Formula  Space group  System  Functional  Remark  Result
alpha-Al2O3  -  nearest-neighbor Cl_O–Mg_Al pair, charge +1, spin 1/2, about C1 symmetry, nucleus: O with 3 Al at 1.86 to 2.02 Å, with the most spin  HSE06  this charge is never the stable one  isotropic ¹⁷O hyperfine constant A_iso -51.3 MHz; anisotropic part b of the ¹⁷O hyperfine interaction (A∥ = a_iso + 2b) -106 MHz; ¹⁷O CQ -10.8 MHz; η_EFG 0.27; N↑ − N↓ in the atom's Voronoi cell 0.669 electrons; s-projected spin magnetization within the atom's PAW sphere 0.011 electrons
HfO2  Pca21  Sr on Hf's site next to a vacancy of O, charge +1, spin 1/2, on the O site with 3 Hf at a mean 2.10 Å, about C1 symmetry, nucleus: O with 3 Hf at 2.12 to 2.16 Å and 1 Sr at 2.72 Å, 2.66 Å from the atom with the most spin  r2SCAN on HSE06 geometries  this charge is never the stable one; the electron may be partly the host's own; in a test radical the isotropic part was over 25% off the all-electron value  isotropic ¹⁷O hyperfine constant A_iso -7.39 MHz; anisotropic part b of the ¹⁷O hyperfine interaction (A∥ = a_iso + 2b) -4.58 MHz
monoclinic ZrO2  P21/c  Ga on Zr's site next to a vacancy of O, charge -2, spin 1/2, on the O site with 3 Zr at a mean 2.09 Å, about C1 symmetry, nucleus: O with 4 Zr at 2.15 to 2.27 Å, 3.98 Å from the atom with the most spin  DD-PBE0 on HSE06 geometries  -  isotropic ¹⁷O hyperfine constant A_iso -1.84 MHz; anisotropic part b of the ¹⁷O hyperfine interaction (A∥ = a_iso + 2b) -2.57 MHz; ¹⁷O CQ -0.60 MHz; N↑ − N↓ in the atom's Voronoi cell 0.032 electrons
ZrHfO4  Pc  Mn_Hf, polar orthorhombic phase, Hf and Zr in alternate (001) planes, charge 0, spin 3/2, about C1 symmetry, nucleus: O with 1 Mn at 1.85 Å and 2 Zr at 2.06 to 2.23 Å, 1.85 Å from the atom with the most spin  DD-PBE0 on HSE06 geometries  -  isotropic ¹⁷O hyperfine constant A_iso -1.02 MHz; anisotropic part b of the ¹⁷O hyperfine interaction (A∥ = a_iso + 2b) 4.80 MHz; ¹⁷O CQ -5.28 MHz; N↑ − N↓ in the atom's Voronoi cell 0.001 electrons